crystal	symmetry	system	theory	remark	result
CSi₃	Fmm2	neutral carbon vacancy, 32-atom simulation cell	PBE	-	average outward breathing displacement of the defect's nearest neighbours -0.161 Å; largest displacement magnitude among host-lattice atoms 1.370 Å
LuY	R-3m	(10-10) surface, 5.0 Å film	PBEsol	-	DOS within ~0.2 eV of EF 2.583 states/eV per atom
Fe3Sn	P63/mmc	(0001) surface, 6.4 Å film	r2SCAN	-	largest local magnetic moment (spin contribution) 2.755 μB
HfZrO₄	P2₁/m	(010) slab, film thickness 5.4 Å	PBEsol	-	E_vac − E_CBM 2.33 eV
WZrSi₂	Pmc2₁	(010) slab, film thickness 14.9 Å	PBEsol	-	DOS within ~0.2 eV of EF 0.678 states/eV per atom
SnSi₃O₈	Cmmm	oxygen-site nitrogen (next to 2 Si and 1 Sn), doped with 3.12% nitrogen	LDA	-	net spin magnetic moment per cell 1 μB
MnFePdSi	F4̄3m	(110) slab, film thickness 8.2 Å	RPBE	-	calculated bandgap energy 0.00 eV
C15 NaPt₂	Fd3̄m	-	rSCAN	doubtful	DOS within ~0.4 eV of EF 0.365 states/eV per atom